First-principles data

Formula & Space group & System & Theory & Remark & Result \\
\hline
cobalt disilicide & Fm-3m, No. 225 & vacancy-mediated migration of chromium, on Co's site, paired with a vacancy of Co & r2SCAN meta-GGA & - & net atomic charge of Cr from Bader analysis, lowest-energy state 0.57 e; m_Cr, lowest-energy state 1.64 μ_B; ground-state relaxation volume -0.4 Å^3; d_min(Cr-Si) in the lowest-energy configuration 2.39 angstrom; d_min(Cr-Co) in the lowest-energy configuration 2.59 angstrom \\
TaN & P-6m2 & cleavage through a sheet of Cr on Ta sites in the (10-10) plane, WC-type structure, 2.95 Cr per nm² or 1 per 4 primitive cells of the plane, neutral cell, cut between atomic planes 1.70 Å apart, with N outermost on one side and Ta on the other, with Cr on the relaxed surface after cleaving, on the side cut with Ta outermost & r2SCAN meta-GGA & r2SCAN probably overstates the clean faces' magnetism & QTAIM atomic charge q(Cr) 1.19 e; d_min(Cr-N) 2.072 angstrom; vertical position of Cr with respect to the outermost host atom (positive outward) -0.29 angstrom; atomic magnetic moment of chromium 2.58 μ_B \\
Al₃Ru₂ & I4/mmm, No. 139 & Cr_Ru & r2SCAN meta-GGA & - & QTAIM atomic charge q(Cr) -0.08 e; atomic magnetic moment of chromium 2.92 μ_B; relaxation volume 2.0 Å^3; d_min(Cr-Al) 2.60 angstrom; d_min(Cr-Ru) 2.83 angstrom \\
AlTiN₂ & I4₁/amd, No. 141 & migration of the chromium interstitial, an ordered alloy & r2SCAN meta-GGA & - & Q_B(Cr, TS) from Bader charge analysis 0.49 e; μ(Cr) at the transition state 1.18 μ_B; transition-state relaxation volume 19.1 Å^3; closest Cr-N contact in the saddle-point configuration 1.85 angstrom; closest Cr-Al contact in the saddle-point configuration 2.02 angstrom; closest Cr-Ti contact in the saddle-point configuration 2.11 angstrom \\